DFT results

WBaN3 (space group No. 12) by PET-OMat-S (machine-learned potential) => V/N 17.3 Å³ per atom